Calculated properties

| Crystal | Symmetry | Method | Calculated min. direct gap [eV] |
|---|---|---|---|
| triclinic Ce3(PO4)4 | P-1, no. 2 | r²SCAN+U | 1.35 |